Relaxed structures from a DFT study of a neutral Al atom on C's site in H-covered diamond(110)

They can include metastable forms and reference structures, such as a clean host or a free molecule. Learned potentials proposed many of the starting structures, and made any amorphous part.

A slab (AlC191H48, net moment 1 μB), relaxed in r2SCAN+rVV10 with the first 48 atoms held:
240
Lattice="10.0618 0 0 0 10.6722 0 0 0 22.5" pbc="T T F"
H 0 0.266 6
H 2.515 0.266 6
H 5.031 0.266 6
H 7.546 0.266 6
H 1.258 2.402 6
H 3.773 2.402 6
H 6.289 2.402 6
H 8.804 2.402 6
H 0 3.823 6
H 2.515 3.823 6
H 5.031 3.823 6
H 7.546 3.823 6
H 1.258 5.96 6
H 3.773 5.96 6
H 6.289 5.96 6
H 8.804 5.96 6
H 0 7.381 6
H 2.515 7.381 6
H 5.031 7.381 6
H 7.546 7.381 6
H 1.258 9.517 6
H 3.773 9.517 6
H 6.289 9.517 6
H 8.804 9.517 6
C 0 0.889 6.882
C 2.515 0.889 6.882
C 5.031 0.889 6.882
C 7.546 0.889 6.882
C 1.258 1.779 6.882
C 3.773 1.779 6.882
C 6.289 1.779 6.882
C 8.804 1.779 6.882
C 0 4.447 6.882
C 2.515 4.447 6.882
C 5.031 4.447 6.882
C 7.546 4.447 6.882
C 1.258 5.336 6.882
C 3.773 5.336 6.882
C 6.289 5.336 6.882
C 8.804 5.336 6.882
C 0 8.004 6.882
C 2.515 8.004 6.882
C 5.031 8.004 6.882
C 7.546 8.004 6.882
C 1.258 8.893 6.882
C 3.773 8.893 6.882
C 6.289 8.893 6.882
C 8.804 8.893 6.882
C 5.031 -0.001 8.127
C 1.258 2.67 8.125
C 3.774 2.67 8.127
C 6.288 2.67 8.127
C 8.804 2.67 8.125
C 0 3.555 8.124
C 2.516 3.555 8.125
C 5.031 3.555 8.127
C 7.546 3.555 8.126
C 1.258 6.227 8.125
C 3.773 6.227 8.125
C 6.288 6.227 8.125
C 8.804 6.227 8.125
C 0 7.113 8.124
C 2.516 7.113 8.125
C 5.031 7.113 8.125
C 7.546 7.113 8.125
C 1.258 9.785 8.125
C 3.774 9.785 8.126
C 6.288 9.785 8.126
C 8.804 9.785 8.125
C 0 10.67 8.125
C 2.516 10.671 8.126
C 7.546 10.671 8.126
C 0 0.889 9.382
C 2.516 0.89 9.385
C 5.031 0.89 9.388
C 7.546 0.89 9.385
C 1.258 1.779 9.383
C 3.774 1.779 9.388
C 6.288 1.779 9.389
C 8.804 1.779 9.383
C 0 4.446 9.382
C 2.516 4.446 9.384
C 5.031 4.446 9.385
C 7.546 4.446 9.384
C 1.258 5.336 9.382
C 3.774 5.335 9.384
C 6.288 5.335 9.384
C 8.803 5.336 9.383
C 0 8.004 9.382
C 2.516 8.005 9.383
C 5.031 8.005 9.384
C 7.546 8.005 9.383
C 1.258 8.894 9.382
C 3.774 8.895 9.385
C 6.288 8.895 9.385
C 8.804 8.894 9.382
C 0 0 10.638
C 2.517 0.001 10.642
C 5.031 0.003 10.648
C 7.545 0.001 10.643
C 1.258 2.667 10.639
C 3.773 2.668 10.649
C 8.804 2.667 10.64
C 0 3.557 10.638
C 2.516 3.556 10.642
C 5.031 3.555 10.647
C 7.546 3.556 10.644
C 1.258 6.225 10.638
C 3.773 6.226 10.638
C 6.288 6.225 10.639
C 8.803 6.225 10.639
C 0 7.114 10.638
C 2.516 7.115 10.639
C 5.031 7.114 10.642
C 7.546 7.115 10.64
C 1.258 9.783 10.639
C 3.775 9.785 10.643
C 6.288 9.785 10.644
C 8.803 9.783 10.639
C 6.289 2.668 10.651
C 0 0.886 11.895
C 2.516 0.889 11.902
C 5.031 0.894 11.913
C 7.546 0.889 11.903
C 1.258 1.777 11.896
C 3.774 1.781 11.914
C 6.288 1.781 11.917
C 8.804 1.777 11.897
C 0 4.446 11.893
C 2.514 4.445 11.899
C 5.031 4.448 11.898
C 7.547 4.444 11.901
C 1.258 5.336 11.895
C 3.772 5.334 11.899
C 6.289 5.334 11.901
C 8.804 5.335 11.896
C 0 8.003 11.893
C 2.516 8.007 11.895
C 5.031 8.007 11.898
C 7.545 8.006 11.896
C 1.258 8.893 11.894
C 3.775 8.897 11.901
C 6.287 8.897 11.901
C 8.804 8.892 11.894
C 0 3.558 13.148
C 1.257 6.227 13.149
C 3.766 6.234 13.143
C 6.293 6.231 13.145
C 0 7.114 13.148
C 1.258 9.777 13.15
C 8.805 9.776 13.15
C 0.001 10.665 13.149
C 5.032 0.012 13.174
C 1.255 2.663 13.151
C 3.768 2.67 13.183
C 6.294 2.67 13.189
C 8.807 2.663 13.152
C 2.512 3.557 13.16
C 5.031 3.555 13.192
C 7.55 3.556 13.163
C 8.804 6.226 13.15
C 2.513 7.119 13.151
C 5.031 7.115 13.157
C 7.549 7.117 13.153
C 3.775 9.786 13.163
C 6.288 9.786 13.163
C 2.513 10.669 13.156
C 7.55 10.669 13.157
C 5.026 4.523 14.345
C 0.001 0.879 14.405
C 2.507 0.881 14.415
C 7.557 0.879 14.417
C 1.249 1.767 14.407
C 8.816 1.766 14.408
C 2.499 4.446 14.415
C 7.561 4.442 14.421
C 0.001 4.455 14.401
C 1.255 5.338 14.406
C 3.763 5.332 14.416
C 6.296 5.328 14.422
C 8.807 5.337 14.409
C 0.001 8.001 14.406
C 2.516 8.006 14.414
C 5.031 8.006 14.419
C 7.546 8.005 14.414
C 1.256 8.883 14.408
C 3.774 8.891 14.421
C 6.288 8.89 14.421
C 8.807 8.882 14.408
C 5.033 0.91 14.453
C 3.757 1.784 14.456
C 6.309 1.782 14.464
C 1.212 2.685 15.625
C 8.856 2.685 15.627
C 0.003 3.544 15.62
C 1.254 6.245 15.641
C 3.768 6.242 15.643
C 6.293 6.241 15.646
C 8.809 6.244 15.642
C 0.001 7.098 15.639
C 2.512 7.096 15.646
C 5.031 7.091 15.65
C 7.55 7.095 15.647
C 1.254 9.786 15.639
C 8.811 9.782 15.638
C 0.001 10.64 15.638
C 2.504 10.638 15.644
C 7.562 10.633 15.644
C 3.607 2.631 15.715
C 6.463 2.614 15.744
C 2.438 3.531 15.651
C 7.631 3.527 15.657
C 3.772 9.799 15.655
C 6.292 9.798 15.655
C 5.032 10.658 15.667
Al 5.042 3.674 16.339
H 1.207 2.098 16.547
H 8.864 2.098 16.548
H 0.003 4.132 16.542
H 7.588 0.547 16.562
H 0 0.562 16.554
H 2.483 0.557 16.56
H 5.033 0.582 16.585
H 3.504 1.993 16.603
H 6.629 1.958 16.603
H 2.395 4.136 16.564
H 7.68 4.137 16.567
H 1.249 5.649 16.556
H 3.763 5.64 16.563
H 6.299 5.643 16.569
H 8.815 5.649 16.557
H 0.001 7.696 16.553
H 2.513 7.691 16.561
H 5.03 7.683 16.568
H 7.549 7.691 16.562
H 1.25 9.188 16.554
H 3.768 9.2 16.57
H 6.293 9.198 16.57
H 8.817 9.185 16.553
H 5.011 4.266 17.825

A slab (AlC191H48, net moment 1 μB), relaxed in r2SCAN+rVV10 with the first 48 atoms held:
240
Lattice="10.0618 0 0 0 10.6722 0 0 0 22.5" pbc="T T F"
H 0 0.266 6
H 2.515 0.266 6
H 5.031 0.266 6
H 7.546 0.266 6
H 1.258 2.402 6
H 3.773 2.402 6
H 6.289 2.402 6
H 8.804 2.402 6
H 0 3.823 6
H 2.515 3.823 6
H 5.031 3.823 6
H 7.546 3.823 6
H 1.258 5.96 6
H 3.773 5.96 6
H 6.289 5.96 6
H 8.804 5.96 6
H 0 7.381 6
H 2.515 7.381 6
H 5.031 7.381 6
H 7.546 7.381 6
H 1.258 9.517 6
H 3.773 9.517 6
H 6.289 9.517 6
H 8.804 9.517 6
C 0 0.889 6.882
C 2.515 0.889 6.882
C 5.031 0.889 6.882
C 7.546 0.889 6.882
C 1.258 1.779 6.882
C 3.773 1.779 6.882
C 6.289 1.779 6.882
C 8.804 1.779 6.882
C 0 4.447 6.882
C 2.515 4.447 6.882
C 5.031 4.447 6.882
C 7.546 4.447 6.882
C 1.258 5.336 6.882
C 3.773 5.336 6.882
C 6.289 5.336 6.882
C 8.804 5.336 6.882
C 0 8.004 6.882
C 2.515 8.004 6.882
C 5.031 8.004 6.882
C 7.546 8.004 6.882
C 1.258 8.893 6.882
C 3.773 8.893 6.882
C 6.289 8.893 6.882
C 8.804 8.893 6.882
C 0 -0.001 8.124
C 1.258 2.671 8.125
C 3.773 2.67 8.125
C 6.289 2.67 8.125
C 8.804 2.671 8.125
C 0 3.556 8.126
C 2.516 3.556 8.126
C 5.031 3.556 8.124
C 7.546 3.556 8.126
C 1.258 6.227 8.126
C 3.773 6.227 8.127
C 6.289 6.227 8.127
C 8.804 6.227 8.126
C 0 7.112 8.125
C 2.516 7.112 8.125
C 5.031 7.112 8.127
C 7.546 7.113 8.125
C 1.258 9.785 8.124
C 3.773 9.784 8.125
C 6.289 9.784 8.125
C 8.804 9.785 8.124
C 2.515 10.67 8.124
C 5.031 10.67 8.125
C 7.547 10.67 8.124
C 0 0.893 9.381
C 2.515 0.889 9.382
C 5.031 0.89 9.384
C 7.547 0.89 9.382
C 1.258 1.781 9.383
C 3.773 1.779 9.384
C 6.289 1.779 9.384
C 8.804 1.781 9.383
C 0 4.448 9.385
C 2.516 4.447 9.387
C 5.031 4.445 9.383
C 7.546 4.447 9.387
C 1.258 5.336 9.385
C 3.774 5.336 9.388
C 6.288 5.336 9.388
C 8.804 5.336 9.385
C 0 8.003 9.381
C 2.515 8.003 9.383
C 5.031 8.002 9.386
C 7.546 8.003 9.383
C 1.256 8.893 9.381
C 3.773 8.892 9.384
C 6.289 8.892 9.384
C 8.805 8.893 9.381
C 0 0.005 10.636
C 1.258 2.671 10.643
C 3.772 2.666 10.644
C 6.29 2.666 10.644
C 8.804 2.671 10.643
C 0 3.559 10.643
C 2.516 3.558 10.646
C 5.031 3.559 10.637
C 7.545 3.558 10.646
C 1.258 6.226 10.643
C 8.803 6.226 10.643
C 0 7.115 10.64
C 2.515 7.116 10.643
C 5.031 7.114 10.648
C 7.547 7.116 10.643
C 1.254 9.785 10.634
C 3.772 9.783 10.639
C 6.289 9.783 10.639
C 8.808 9.785 10.634
C 2.511 10.669 10.636
C 5.031 10.67 10.64
C 7.551 10.669 10.636
C 3.774 6.224 10.651
C 6.288 6.224 10.651
C 0 0.896 11.896
C 2.509 0.881 11.891
C 5.031 0.883 11.898
C 7.553 0.882 11.892
C 1.258 1.782 11.898
C 3.759 1.759 11.895
C 6.303 1.76 11.895
C 8.804 1.782 11.899
C 0 4.449 11.902
C 2.518 4.447 11.909
C 5.031 4.429 11.91
C 7.544 4.447 11.909
C 1.258 5.337 11.903
C 3.773 5.333 11.916
C 6.289 5.333 11.916
C 8.803 5.337 11.903
C 0 8.007 11.893
C 2.509 8.016 11.893
C 5.031 8.008 11.903
C 7.553 8.016 11.894
C 1.253 8.902 11.89
C 3.772 8.898 11.898
C 6.29 8.898 11.898
C 8.809 8.902 11.89
C 0 0.01 13.15
C 5.03 3.467 13.093
C 2.5 7.144 13.148
C 7.562 7.144 13.148
C 1.253 9.788 13.148
C 8.809 9.789 13.148
C 2.511 0.001 13.153
C 5.031 0 13.157
C 7.551 0.001 13.153
C 3.769 2.637 13.151
C 6.292 2.638 13.152
C 1.26 2.672 13.162
C 8.802 2.672 13.162
C 0 3.564 13.161
C 2.521 3.559 13.166
C 7.541 3.56 13.167
C 1.257 6.23 13.158
C 3.758 6.248 13.167
C 6.305 6.248 13.168
C 8.805 6.23 13.158
C 0 7.12 13.153
C 5.031 7.129 13.168
C 3.771 9.786 13.155
C 6.291 9.786 13.155
C 0 0.9 14.413
C 2.509 0.884 14.42
C 5.031 0.882 14.425
C 7.553 0.884 14.42
C 1.257 1.78 14.42
C 3.772 1.758 14.435
C 6.29 1.758 14.436
C 8.805 1.78 14.42
C 0 4.457 14.424
C 2.507 4.457 14.44
C 7.556 4.457 14.441
C 1.241 5.347 14.429
C 8.821 5.347 14.43
C 3.62 5.485 14.446
C 6.441 5.485 14.448
C 0 8.011 14.407
C 2.505 8.028 14.416
C 5.031 8.023 14.421
C 7.558 8.029 14.416
C 1.248 8.901 14.404
C 3.77 8.903 14.417
C 6.292 8.903 14.417
C 8.814 8.902 14.404
Al 5.032 4.328 14.743
C 0 7.114 15.65
C 1.244 9.798 15.634
C 8.818 9.798 15.634
C 2.499 10.636 15.645
C 7.563 10.636 15.645
C 0 10.66 15.637
C 1.248 2.691 15.654
C 8.814 2.691 15.654
C 0 3.548 15.651
C 2.513 3.529 15.68
C 7.549 3.529 15.68
C 1.252 6.266 15.66
C 3.737 6.32 15.688
C 6.327 6.321 15.689
C 8.811 6.266 15.66
C 5.031 7.145 15.669
C 2.48 7.163 15.678
C 7.583 7.163 15.678
C 3.769 9.802 15.653
C 6.293 9.802 15.653
C 5.031 10.654 15.658
C 3.713 2.56 15.763
C 6.349 2.56 15.764
C 5.031 3.217 16.204
H 3.427 1.861 16.544
H 6.634 1.862 16.544
H 1.229 9.203 16.549
H 8.833 9.204 16.549
H 2.466 0.536 16.571
H 7.596 0.536 16.571
H 0 0.577 16.558
H 5.031 0.592 16.566
H 1.235 2.091 16.567
H 8.828 2.091 16.568
H 0 4.143 16.569
H 2.511 4.124 16.598
H 7.551 4.124 16.598
H 1.254 5.673 16.579
H 3.743 5.694 16.59
H 6.32 5.696 16.591
H 8.809 5.673 16.579
H 0.001 7.719 16.559
H 2.432 7.778 16.579
H 5.03 7.758 16.572
H 7.633 7.779 16.579
H 3.766 9.201 16.565
H 6.296 9.201 16.565
H 5.031 3.462 17.265

A slab (AlC191H48, net moment 1 μB), relaxed in r2SCAN+rVV10 with the first 48 atoms held:
240
Lattice="10.0618 0 0 0 10.6722 0 0 0 22.5" pbc="T T F"
H 0 0.266 6
H 2.515 0.266 6
H 5.031 0.266 6
H 7.546 0.266 6
H 1.258 2.402 6
H 3.773 2.402 6
H 6.289 2.402 6
H 8.804 2.402 6
H 0 3.823 6
H 2.515 3.823 6
H 5.031 3.823 6
H 7.546 3.823 6
H 1.258 5.96 6
H 3.773 5.96 6
H 6.289 5.96 6
H 8.804 5.96 6
H 0 7.381 6
H 2.515 7.381 6
H 5.031 7.381 6
H 7.546 7.381 6
H 1.258 9.517 6
H 3.773 9.517 6
H 6.289 9.517 6
H 8.804 9.517 6
C 0 0.889 6.882
C 2.515 0.889 6.882
C 5.031 0.889 6.882
C 7.546 0.889 6.882
C 1.258 1.779 6.882
C 3.773 1.779 6.882
C 6.289 1.779 6.882
C 8.804 1.779 6.882
C 0 4.447 6.882
C 2.515 4.447 6.882
C 5.031 4.447 6.882
C 7.546 4.447 6.882
C 1.258 5.336 6.882
C 3.773 5.336 6.882
C 6.289 5.336 6.882
C 8.804 5.336 6.882
C 0 8.004 6.882
C 2.515 8.004 6.882
C 5.031 8.004 6.882
C 7.546 8.004 6.882
C 1.258 8.893 6.882
C 3.773 8.893 6.882
C 6.289 8.893 6.882
C 8.804 8.893 6.882
C 5.031 -0.001 8.128
C 1.258 2.669 8.127
C 3.773 2.669 8.125
C 6.289 2.669 8.126
C 8.804 2.669 8.127
C 0 3.555 8.128
C 2.515 3.555 8.127
C 5.031 3.557 8.113
C 7.547 3.555 8.127
C 1.257 6.226 8.126
C 3.771 6.229 8.124
C 6.291 6.229 8.124
C 8.804 6.226 8.126
C 0 7.111 8.125
C 2.514 7.114 8.125
C 5.031 7.114 8.126
C 7.548 7.114 8.125
C 1.256 9.785 8.125
C 3.773 9.786 8.126
C 6.289 9.786 8.126
C 8.806 9.785 8.125
C 0 10.671 8.125
C 2.515 10.67 8.126
C 7.547 10.67 8.126
C 0 0.887 9.386
C 2.513 0.886 9.386
C 5.031 0.889 9.39
C 7.549 0.885 9.386
C 1.257 1.777 9.388
C 3.772 1.778 9.389
C 6.29 1.778 9.39
C 8.805 1.777 9.388
C 0 4.446 9.388
C 2.514 4.447 9.386
C 5.031 4.444 9.355
C 7.547 4.447 9.387
C 1.257 5.335 9.387
C 3.77 5.341 9.381
C 6.292 5.341 9.381
C 8.804 5.335 9.387
C 0 7.999 9.383
C 2.509 8.009 9.381
C 5.031 8.007 9.385
C 7.552 8.009 9.382
C 1.253 8.892 9.381
C 3.772 8.894 9.384
C 6.29 8.894 9.385
C 8.809 8.891 9.381
C 1.256 2.666 10.647
C 3.769 2.67 10.646
C 6.293 2.669 10.648
C 8.805 2.666 10.648
C 0 3.556 10.648
C 2.515 3.557 10.648
C 5.031 3.577 10.609
C 7.547 3.557 10.649
C 1.257 6.225 10.646
C 8.805 6.225 10.646
C 3.754 6.252 10.634
C 6.307 6.251 10.635
C 0 7.11 10.645
C 2.507 7.127 10.637
C 5.031 7.125 10.644
C 7.554 7.127 10.637
C 1.253 9.771 10.641
C 3.772 9.777 10.646
C 6.291 9.776 10.646
C 8.81 9.771 10.641
C 0 10.666 10.644
C 2.507 10.656 10.64
C 5.031 10.667 10.648
C 7.556 10.656 10.64
C 5.028 4.563 11.743
C 0 0.881 11.904
C 2.496 0.857 11.892
C 5.032 0.874 11.911
C 7.566 0.856 11.892
C 3.749 1.749 11.902
C 6.316 1.747 11.903
C 1.254 1.773 11.905
C 8.809 1.773 11.905
C 0 4.444 11.91
C 2.517 4.447 11.906
C 7.544 4.446 11.907
C 1.259 5.334 11.909
C 8.802 5.334 11.91
C 3.766 5.37 11.88
C 6.295 5.368 11.882
C 0 7.995 11.906
C 2.514 8.001 11.908
C 5.031 8.003 11.911
C 7.548 8.001 11.908
C 1.255 8.886 11.906
C 3.772 8.89 11.909
C 6.29 8.89 11.909
C 8.807 8.886 11.906
C 3.59 2.512 13.177
C 6.467 2.512 13.179
C 1.236 2.659 13.174
C 8.826 2.659 13.174
C 0.001 3.558 13.173
C 2.499 3.553 13.179
Al 5.034 3.611 13.246
C 7.565 3.551 13.179
C 1.261 6.218 13.172
C 3.78 6.226 13.187
C 6.282 6.226 13.188
C 8.801 6.218 13.172
C 0 7.106 13.168
C 2.517 7.112 13.175
C 5.031 7.117 13.179
C 7.545 7.112 13.176
C 1.252 9.772 13.165
C 3.771 9.775 13.169
C 6.292 9.775 13.169
C 8.81 9.772 13.165
C 0 10.669 13.165
C 2.509 10.659 13.17
C 5.032 10.665 13.171
C 7.555 10.658 13.17
C 0 0.881 14.434
C 5.032 0.873 14.439
C 1.253 1.766 14.44
C 8.81 1.765 14.441
C 0 4.449 14.439
C 1.26 5.333 14.441
C 8.803 5.332 14.442
C 0 7.998 14.425
C 2.509 8.012 14.432
C 5.031 8.013 14.438
C 7.554 8.012 14.432
C 1.251 8.886 14.425
C 3.771 8.89 14.431
C 6.292 8.89 14.431
C 8.812 8.885 14.425
C 2.494 0.855 14.456
C 7.569 0.853 14.458
C 3.749 1.741 14.456
C 6.318 1.738 14.456
C 2.517 4.451 14.461
C 7.545 4.45 14.46
C 3.764 5.374 14.519
C 6.298 5.373 14.518
C 5.03 4.574 14.748
C 1.252 2.679 15.672
C 3.759 2.666 15.701
C 6.304 2.666 15.701
C 8.811 2.679 15.672
C 0 3.535 15.669
C 2.51 3.53 15.683
C 7.553 3.53 15.683
C 1.255 6.251 15.67
C 3.741 6.309 15.718
C 6.321 6.308 15.718
C 8.807 6.251 15.67
C 0 7.095 15.662
C 2.49 7.138 15.687
C 5.031 7.136 15.692
C 7.572 7.137 15.687
C 1.245 9.781 15.665
C 3.77 9.789 15.67
C 6.293 9.789 15.67
C 8.818 9.779 15.666
C 0.001 10.643 15.662
C 2.5 10.624 15.68
C 5.032 10.642 15.67
C 7.564 10.623 15.681
C 5.032 3.529 15.83
H 7.57 0.55 16.595
H 0.001 0.567 16.579
H 2.494 0.551 16.594
H 5.032 0.572 16.582
H 3.711 2.044 16.597
H 6.352 2.045 16.598
H 1.246 2.08 16.586
H 8.817 2.08 16.587
H 0.001 4.133 16.584
H 2.506 4.126 16.601
H 7.557 4.126 16.602
H 1.259 5.657 16.588
H 3.748 5.706 16.634
H 6.313 5.705 16.633
H 8.803 5.657 16.588
H 0 7.695 16.574
H 2.441 7.753 16.588
H 5.032 7.754 16.591
H 7.621 7.752 16.588
H 1.224 9.179 16.575
H 3.776 9.185 16.578
H 6.286 9.185 16.579
H 8.841 9.177 16.576
H 5.032 3.929 16.87

A slab (AlC191H48, net moment 1 μB), relaxed in r2SCAN+rVV10 with the first 48 atoms held:
240
Lattice="10.0618 0 0 0 10.6722 0 0 0 22.5" pbc="T T F"
H 0 0.266 6
H 2.515 0.266 6
H 5.031 0.266 6
H 7.546 0.266 6
H 1.258 2.402 6
H 3.773 2.402 6
H 6.289 2.402 6
H 8.804 2.402 6
H 0 3.823 6
H 2.515 3.823 6
H 5.031 3.823 6
H 7.546 3.823 6
H 1.258 5.96 6
H 3.773 5.96 6
H 6.289 5.96 6
H 8.804 5.96 6
H 0 7.381 6
H 2.515 7.381 6
H 5.031 7.381 6
H 7.546 7.381 6
H 1.258 9.517 6
H 3.773 9.517 6
H 6.289 9.517 6
H 8.804 9.517 6
C 0 0.889 6.882
C 2.515 0.889 6.882
C 5.031 0.889 6.882
C 7.546 0.889 6.882
C 1.258 1.779 6.882
C 3.773 1.779 6.882
C 6.289 1.779 6.882
C 8.804 1.779 6.882
C 0 4.447 6.882
C 2.515 4.447 6.882
C 5.031 4.447 6.882
C 7.546 4.447 6.882
C 1.258 5.336 6.882
C 3.773 5.336 6.882
C 6.289 5.336 6.882
C 8.804 5.336 6.882
C 0 8.004 6.882
C 2.515 8.004 6.882
C 5.031 8.004 6.882
C 7.546 8.004 6.882
C 1.258 8.893 6.882
C 3.773 8.893 6.882
C 6.289 8.893 6.882
C 8.804 8.893 6.882
C 0 0.002 8.125
C 1.257 2.67 8.128
C 3.77 2.665 8.122
C 6.292 2.665 8.122
C 8.805 2.67 8.128
C 0 3.556 8.129
C 2.514 3.555 8.127
C 5.031 3.557 8.097
C 7.548 3.555 8.127
C 1.257 6.229 8.128
C 3.771 6.229 8.13
C 6.291 6.229 8.13
C 8.805 6.229 8.128
C 0 7.115 8.128
C 2.513 7.117 8.128
C 5.031 7.114 8.131
C 7.549 7.117 8.128
C 1.253 9.787 8.123
C 3.772 9.785 8.126
C 6.29 9.784 8.126
C 8.808 9.787 8.123
C 2.51 10.666 8.124
C 5.031 10.667 8.126
C 7.552 10.665 8.124
C 5.031 4.426 9.346
C 0 0.892 9.39
C 2.507 0.876 9.381
C 5.031 0.879 9.386
C 7.555 0.876 9.381
C 1.257 1.778 9.389
C 3.754 1.752 9.376
C 6.309 1.751 9.376
C 8.805 1.778 9.389
C 0 4.448 9.391
C 2.514 4.448 9.39
C 7.548 4.448 9.39
C 1.256 5.339 9.39
C 3.768 5.336 9.388
C 6.294 5.336 9.387
C 8.806 5.339 9.39
C 0 8.011 9.388
C 2.505 8.022 9.383
C 5.031 8.01 9.391
C 7.556 8.021 9.383
C 1.252 8.906 9.385
C 3.771 8.9 9.389
C 6.291 8.9 9.389
C 8.81 8.906 9.385
C 5.033 3.436 10.471
C 3.766 2.635 10.62
C 6.297 2.633 10.619
C 2.516 3.558 10.648
C 7.546 3.557 10.647
C 1.252 6.233 10.648
C 8.809 6.233 10.648
C 3.743 6.26 10.643
C 6.316 6.258 10.643
C 0 7.125 10.649
C 2.494 7.151 10.634
C 7.568 7.15 10.635
C 0 0.008 10.653
C 2.513 0.002 10.653
C 5.031 0 10.654
C 7.548 0.002 10.653
C 1.259 2.669 10.653
C 8.803 2.669 10.653
C 0 3.559 10.652
C 5.03 7.131 10.654
C 1.254 9.789 10.653
C 3.772 9.786 10.654
C 6.29 9.786 10.654
C 8.807 9.789 10.653
C 0 0.896 11.917
C 2.516 0.891 11.92
C 5.031 0.887 11.921
C 7.546 0.891 11.92
C 1.26 1.784 11.917
C 3.777 1.775 11.924
C 6.285 1.775 11.924
C 8.802 1.783 11.917
C 0 4.447 11.916
Al 5.029 4.425 11.938
C 2.492 4.456 11.919
C 7.568 4.454 11.919
C 1.233 5.345 11.917
C 8.828 5.345 11.916
C 3.584 5.494 11.918
C 6.481 5.494 11.917
C 0 8.009 11.915
C 2.508 8.019 11.917
C 5.031 8.012 11.917
C 7.553 8.018 11.917
C 1.253 8.905 11.916
C 3.771 8.902 11.917
C 6.291 8.902 11.917
C 8.809 8.905 11.916
C 0 0.009 13.178
C 2.513 0.002 13.183
C 5.031 0 13.185
C 7.549 0.001 13.183
C 3.766 2.633 13.233
C 6.296 2.632 13.234
C 1.259 2.669 13.182
C 8.803 2.669 13.182
C 0 3.56 13.18
C 2.516 3.558 13.192
C 7.545 3.558 13.193
C 1.252 6.232 13.183
C 8.809 6.232 13.183
C 3.745 6.257 13.195
C 6.314 6.255 13.195
C 0 7.125 13.18
C 2.495 7.15 13.2
C 5.03 7.131 13.18
C 7.567 7.149 13.199
C 1.254 9.789 13.179
C 3.771 9.786 13.181
C 6.29 9.785 13.181
C 8.808 9.789 13.179
C 5.032 3.437 13.403
C 0 0.895 14.444
C 1.256 1.774 14.447
C 8.806 1.774 14.447
C 0 4.452 14.442
C 1.256 5.337 14.445
C 8.806 5.336 14.445
C 0 8.014 14.442
C 5.031 8.013 14.443
C 1.25 8.902 14.447
C 3.77 8.896 14.445
C 6.291 8.896 14.445
C 8.812 8.902 14.447
C 2.505 0.876 14.462
C 5.031 0.879 14.459
C 7.557 0.876 14.462
C 3.752 1.746 14.477
C 6.31 1.745 14.477
C 5.031 4.427 14.539
C 2.514 4.45 14.452
C 7.548 4.45 14.452
C 3.768 5.332 14.463
C 6.293 5.331 14.463
C 2.503 8.026 14.452
C 7.557 8.025 14.451
C 1.254 2.687 15.678
C 3.761 2.671 15.714
C 6.301 2.671 15.714
C 8.808 2.687 15.678
C 0 3.541 15.674
C 2.51 3.538 15.687
C 7.552 3.538 15.687
C 1.255 6.249 15.675
C 8.806 6.249 15.674
C 3.767 6.253 15.682
C 6.294 6.253 15.682
C 0 7.101 15.673
C 2.509 7.107 15.679
C 5.031 7.102 15.675
C 7.552 7.106 15.679
C 1.248 9.8 15.683
C 3.77 9.795 15.683
C 6.291 9.794 15.683
C 8.814 9.799 15.683
C 2.505 10.641 15.689
C 5.031 10.644 15.688
C 7.557 10.64 15.689
C 0 10.66 15.679
C 5.031 3.526 15.78
H -0.001 0.588 16.593
H 2.506 0.567 16.603
H 5.031 0.573 16.601
H 7.556 0.567 16.603
H 1.249 2.09 16.593
H 3.723 2.07 16.626
H 6.339 2.07 16.626
H 8.813 2.09 16.593
H 0 4.14 16.589
H 2.501 4.139 16.6
H 7.561 4.139 16.6
H 1.254 5.652 16.59
H 3.77 5.66 16.601
H 6.291 5.659 16.6
H 8.807 5.652 16.59
H 0 7.697 16.588
H 2.503 7.7 16.597
H 5.031 7.703 16.587
H 7.559 7.7 16.596
H 1.235 9.194 16.593
H 3.769 9.189 16.592
H 6.292 9.188 16.592
H 8.827 9.194 16.593
H 5.031 4.061 16.739
